Simulation summary

Zn2CdTe3(11-20) (P3m1, trigonal), 4.5 Å thin film | GGA-PBE | calculated band gap: 2.15 eV
beta-NaFeO2-type MgSiN2(0 1 0), 16.2 Å thin film | HSE06@PBE (remark: doubtful: the k-points may have missed a band edge, or a crossing of bands) | calculated band gap: 4.36 eV [experiment: bulk MgSiN2 (Pna21): band gap 5.6 eV (X-ray emission and absorption)]
CdMgSe2(11-20) (R3m, rhombohedral), 8.6 Å thin film | HSE06@PBE | calculated band gap: 2.81 eV
NiFe (R-3m) | GGA-PBE | calculated band gap: 0.00 eV
MgO(1 1 0), 7.5 Å thin film | HSE06@PBE | calculated band gap: 3.46 eV [experiment: bulk MgO (Fm-3m): band gap 7.83 eV]
BiSbSeTe2 (C2/m) | HSE | calculated band gap: 0.42 eV
AlIn2P2Sb (Imm2, orthorhombic) | GGA-PBE | calculated band gap: 0.36 eV
Si3C (R3m) | r²SCAN | calculated band gap: 0.00 eV